Nb6MoRu (100) [I4/mmm, #139], 9.1 Å film by PBEsol -> average DOS within approximately ±0.2 eV of the Fermi level 0.894 states/eV per atom
ordered K0.5Na0.5LiS [P4mm, #99] by r2SCAN -> lattice constant a 4.165 Å, c-axis length 6.852 Å
Mg4RhPd2Au [R-3m], neutral Au vacancy, 32-atom cell by r2SCAN -> average DOS within approximately ±0.4 eV of the Fermi level 0.354 states/eV per atom
CaPd2NiGa4 [R-3m, #166] by PBEsol -> formation energy -0.6 eV atom⁻¹
VPd5As [P4/mmm], Sn substituting for As, 1 in 4 by PBEsol -> substitution energy 0.1 eV
Fe2PtNi (100) [I4/mmm, #139], 5.5 Å film by r2SCAN+rVV10 -> workfunction 4.8 eV
MgAuAg3 (010) [Cmcm, #63], 10.4 Å film by HSE06 -> workfunction 4.0 eV
Mg4Cu2Zn (0001) [R-3m, #166], 7.0 Å film by r2SCAN -> workfunction 3.4 eV
ordered SnTe0.25S1.75, neutral S vacancy (site 3 of 3) in a sheet, 36-atom cell, from the pure elements by AM05 (remark: doubtful: it includes the strain energy of another functional's geometry) -> E_form 1.9 eV
TiRu2Pt2Al3 (110) [P4mm, #99], 10.9 Å film by r2SCAN -> workfunction 4.7 eV
NaTl2AlF6 (110) [Fm-3m, #225], 8.8 Å film by r2SCAN -> ionisation energy 7.0 eV
Ti3Ni2Si4 (001) [C2/m, #12], 13.6 Å film by MACE-MPA-0 (machine-learned potential) -> surface energy σ 1.9 J/m²
AgPtAu2Al4 [P21] by HSE06 -> average DOS within approximately ±0.4 eV of the Fermi level 0.140 states/eV per atom
SrScPd2Al [I-4m2, #119], neutral Pd vacancy, 25-atom cell by r2SCAN -> average DOS within approximately ±0.4 eV of the Fermi level 0.725 states/eV per atom
Na3LiWO5 [P-1], neutral W-on-Na antisite (site 2 of 3), 40-atom cell by HSE06 -> calculated largest energy gap near the Fermi level 2.358 eV, calculated E_gap (HOMO-LUMO) 1.802 eV, M_tot per cell 1 μB
Li3Hg2In3Se3S5 [P1, #1] by SevenNet-0 (machine-learned potential) -> formation energy -0.7 eV atom⁻¹